Compound  Symmetry  Case  Method  Remark  Result
(001) Ti₂NbSi₆ surface  C222  6.6 Å thick film  r2SCAN+D3(BJ)  -  workfunction 3.82 eV
ScIn₂AlN₄  R3̄m  neutral vacant nitrogen site (VN) (next to 3 In and 3 Sc), vs. pure elements, 32 atoms/cell  HSE06  doubtful: it includes the strain energy of another functional's geometry  defect formation enthalpy ΔH_f 3.29 eV
(100) CdZn₂SeTe₂ surface  I4̄m2  10.7 Å thick film  r2SCAN+D4  -  valence band maximum below the vacuum level 5.41 eV
HfRu₂FeC  P2/m  niobium at the hafnium position (NbHf), site fraction 1/6  LDA  doubtful: it includes the strain energy of another functional's geometry  energy of substitution 1.23 eV
Mg₆Ga₅N  R3̄c  silicon at the gallium position (SiGa) (10-fold site), site fraction 1/10  HSE06  -  energy of substitution 0.70 eV
Ag2HgGeSTe3  Cm  Br substituting for S, 1 in 4  PBEsol  -  energy of substitution 0.08 eV
(100) Cs₂CuMnCl₆ surface  I4/mmm  10.8 Å thick film  SevenNet-0 (machine-learned potential)  -  surface energy σ 0.09 J/m²
(110) CrIrAl₂ surface  Fm3̄m  4.2 Å thick film  PBEsol+DMFT  -  highest long-lived on-site d-electron moment in the paramagnetic (PM) phase 4.109 μ_B; maximum instantaneous local moment of a d shell 4.227 μ_B
scandium trifluoride  R3̄c  neutral fluorine self-interstitial (Fᵢ), Sc-rich limit, 32-atom supercell  r2SCAN-L  doubtful: it includes the strain energy of another functional's geometry  defect formation enthalpy ΔH_f 6.02 eV
Cs2AgAuTe2  P-6m2  -  PET-MAD-S 1.6 (machine-learned potential)  -  incompressibility 25 GPa
HgZn₆S₅Se₂  R3m  neutral vacant sulfur site (VS) (site 1 of 5), 42 atoms per supercell  r2SCAN  -  average outward relaxation of the first-neighbor shell around the defect -0.224 angstrom; maximum change in position of a host atom 0.688 angstrom
BaZnIn₄  P2₁/m  -  r2SCAN  -  N(E) within ~0.4 eV of E_F 0.387 states/eV per atom
ZrSiP₂  Pm  -  r2SCAN-L  -  N(E) within ~0.4 eV of E_F 0.088 states/eV per atom
Sc₄RhPd₂Ga  R3̄m  copper at the palladium position (CuPd), site fraction 1/8  r2SCAN  -  energy of substitution 1.16 eV
ZrCuSi  Pnma  -  HSE06  -  N(E) within ~0.4 eV of E_F 0.331 states/eV per atom
PdTl₂F₅  P4/mmm  -  r2SCAN-L  -  N(E) within ~0.4 eV of E_F 0.106 states/eV per atom